First-principles data

gas-phase dissociation W(CO)4(CNMe) → W(CO)4 + CNMe, CNMe: methyl isocyanide by ωB97M-V//ωB97X-D3(BJ) (remark: not checked against measurements) => bond dissociation energy at 0 K 2.06 eV